r2SCAN meta-GGA gives Zn substituting for In (4-fold site) in In2CuAu3Sn3 (P3m1) (1 in 8) (remark: doubtful) a substitution energy of 0.17 eV.
r2SCAN meta-GGA gives Ga substituting for Si in Zr2TaSiC4 (P3m1) (1 in 4) a density of states within about 0.4 eV of the Fermi level of 0.286 states/eV per atom.
r²SCAN+rVV10 gives P_N in tetragonal SrTaNO2 (P4mm, No. 99) (1 in 6) a substitution energy of 2.43 eV.
AM05 predicts that rhombohedral Y2BiTe (R-3m, No. 166) (remark: doubtful: it includes the strain energy of another functional's geometry) has a formation energy of -1.18 eV/atom.
DFT-LDA gives the (110) monoclinic La2YCu3O6 surface (C2/m, No. 12) (3.6 Å film) (remark: doubtful: it includes the strain energy of another functional's geometry) a surface energy of 0.90 J/m2.
DFT-LDA gives tetragonal BeCd4Se5 (I-4, No. 82) a computed widest gap near the Fermi level of 0.756 eV and a computed gap between filled and empty levels of 0.756 eV.
r2SCAN meta-GGA predicts that Y_Ca in rhombohedral Ca2Pd3Zn (R-3m, No. 166) (1 in 8) has a substitution energy of -0.22 eV.
HISS gives Cd4HgSTe4 (R3m) a computed smallest direct gap of 1.026 eV and a hole mass (harmonic mean over directions) of 0.227 m_e.